When Zn at the Sc position in ordered Sc₀.₁₂₅Al₀.₈₇₅N (Cm, monoclinic) (ordered alloy, at the chemical-potential limit that minimizes the defect formation energy, μ_Zn = 0 eV and μ_Sc = -3.33 eV referenced to the elements) is calculated with r²SCAN with HSE06 band edges + a polaron self-interaction correction (remark: the host itself is unstable; the chemical potentials are unsure; not checked against measurements), the formation energy with Fermi level at valence band top (charge 0) is 1.22 eV. When Ge at the Ca position in cubic calcium fluoride (dopant-favourable growth limit, (Δμ_Ge, Δμ_Ca) = (0, -5.87) eV with respect to the elements) is calculated with r²SCAN with HSE06 band edges (remark: not checked against measurements), the formation energy with Fermi level at valence band top (charge +2) is -6.74 eV, the formation energy with Fermi level at valence band top (charge +1) is -2.15 eV, the formation energy with Fermi level at valence band top (charge 0) is 1.06 eV, the formation energy with Fermi level at valence band top (charge -1) is 9.05 eV, the formation energy with Fermi level at valence band top (charge -2) is 17.20 eV and the formation energy with Fermi level in mid gap is 1.06 eV. We ran r²SCAN with HSE06 band edges on O on a lattice site in germanium (dopant-favourable growth limit, (Δμ_O, Δμ_Ge) = (-2.73, 0) eV with respect to the elements) (remark: an unsure finite-size correction; the defect may not keep this charge in a larger cell; not checked against measurements) and found that its formation energy with Fermi level at valence band top (charge -3) is 5.19 eV and its formation energy with Fermi level at valence band top (charge -4) is 6.41 eV. We ran r²SCAN with HSE06 band edges on Ba on Ti's site in rutile TiO2 (P42/mnm) (in the growth that favours it most, with chemical potentials relative to the elements of -6.29 eV for Ba and -7.76 eV for Ti) (remark: not converged with the cell's size; not checked against measurements) and found that its formation energy with Fermi level at valence band top (charge 0) is 6.60 eV, its formation energy with Fermi level at valence band top (charge -2) is 8.94 eV and its formation energy with Fermi level in mid gap is 5.56 eV. When Pt at the Ta position in B-tantalum pentoxide (C2/c, monoclinic) (chemical potentials referenced to the elemental phases) is calculated with HSE06 (remark: not converged with the cell's size; a hybrid suits this metal reservoir poorly; not checked against measurements), the formation energy with Fermi level at valence band top (charge +3) is 8.29 eV. When Sn at the Ge position in alpha-germanium telluride (dopant-favourable growth limit, (Δμ_Sn, Δμ_Ge) = (-0.55, 0) eV with respect to the elements) is calculated with r²SCAN+rVV10 with HSE06 band edges (remark: the defect may not keep this charge in a larger cell; not checked against measurements), the formation energy with Fermi level at valence band top (charge -1) is 1.24 eV and the formation energy with Fermi level at valence band top (charge -2) is 2.18 eV. We ran r²SCAN with HSE06 band edges on B on O's site in monoclinic HfO2 (P21/c) (on the 4e site with 3 Hf + 1 O neighbours at a mean 2.19 Å, in the growth that favours it most, with chemical potentials relative to the elements of -1.57 eV for B and -5.67 eV for O) (remark: an unsure finite-size correction; not checked against measurements) and found that its formation energy with Fermi level at valence band top (charge +5) is -12.19 eV and its formation energy with Fermi level in mid gap is 2.02 eV. When Sn at the Zr position in ferroelectric orthorhombic zirconia (dopant-favourable growth limit, (Δμ_Sn, Δμ_Zr) = (0, -5.58) eV with respect to the elements) is calculated with r²SCAN with HSE06 band edges (remark: not checked against measurements), the formation energy with Fermi level at valence band top (charge 0) is 0.53 eV, the formation energy with Fermi level at valence band top (charge -1) is 5.11 eV, the formation energy with Fermi level at valence band top (charge -2) is 9.23 eV and the formation energy with Fermi level in mid gap is 0.53 eV. We ran r²SCAN with HSE06 band edges + a polaron self-interaction correction on Sc at the Al position in aluminum nitride (dopant-favourable growth limit, (Δμ_Sc, Δμ_Al) = (-1.31, -0.21) eV with respect to the elements) (remark: not checked against measurements) and found that its formation energy with Fermi level at valence band top (charge +1) is 1.11 eV. We ran HSE06 on Pt on a lattice site in cubic diamond (carbon) (chemical potentials referenced to the elemental phases) (remark: not converged with the cell's size; a hybrid suits this metal reservoir poorly; not checked against measurements) and found that its formation energy with Fermi level at valence band top (charge -1) is 16.55 eV. We ran r²SCAN with HSE06 band edges on a Ti interstitial in beta-silicon nitride (under the most favourable growth conditions for the dopant, Δμ_Ti = -1.67 eV relative to the elemental phase) (remark: a lower state may be missing; an unsure finite-size correction; not checked against measurements) and found that its formation energy with Fermi level at valence band top (charge +3) is -1.47 eV and its formation energy with Fermi level at valence band top (charge -4) is 29.91 eV. We ran HSE06 on a Ti interstitial in α-aluminum fluoride (chemical potentials referenced to the elemental phases) (remark: a lower state may be missing; the guest may have taken a host atom's site; a hybrid suits this metal reservoir poorly; not checked against measurements) and found that its formation energy with Fermi level at valence band top (charge +4) is -15.64 eV. We ran r²SCAN with HSE06 band edges on Ta at the Al position in Al₇BN₈ (Cm, monoclinic) (at the 4b lattice site of an ordered alloy, with 4 nitrogen neighbours averaging 1.90 Å from the site, grown to favour this defect most, with tantalum at a chemical potential of -0.86 eV and aluminum at -1.42 eV, taking the pure elements as zero) (remark: the host itself is unstable; the chemical potentials are unsure; the defect may not keep this charge in a larger cell; an unsure finite-size correction; not checked against measurements) and found that its formation energy with Fermi level at valence band top (charge -4) is 23.20 eV. When a Si interstitial in zinc telluride (under the most favourable growth conditions for the dopant, Δμ_Si = 0 eV relative to the elemental phase) is calculated with r²SCAN+rVV10 with HSE06 band edges (remark: a lower state may be missing; not checked against measurements), the formation energy with Fermi level at valence band top (charge +2) is 1.69 eV, the formation energy with Fermi level at valence band top (charge +1) is 2.87 eV, the formation energy with Fermi level at valence band top (charge 0) is 4.00 eV, the formation energy with Fermi level at valence band top (charge -1) is 5.69 eV, the formation energy with Fermi level at valence band top (charge -2) is 7.57 eV and the formation energy with Fermi level in mid gap is 4.00 eV. When Sb at the Si position in sinoite (disilicon dinitride oxide) (dopant-favourable growth limit, (Δμ_Sb, Δμ_Si) = (0, -1.69) eV with respect to the elements) is calculated with r²SCAN with HSE06 band edges + a polaron self-interaction correction (remark: not converged with the cell's size; not checked against measurements), the formation energy with Fermi level at valence band top (charge 0) is 4.97 eV and the formation energy with Fermi level in mid gap is 4.97 eV. We ran r²SCAN with HSE06 band edges on Ni at the Si position in ordered Ge₀.₂₅Si₀.₇₅ (P4̄m2, tetragonal) (ordered alloy, 1c site with 4 Si nearest neighbors at an average distance of 2.36 Å, under the growth conditions most favorable for the defect, Δμ_Ni = -1.05 eV and Δμ_Si = 0 eV relative to the elemental phases) (remark: an unsure finite-size correction; not checked against measurements) and found that its formation energy with Fermi level at valence band top (charge -3) is 6.00 eV.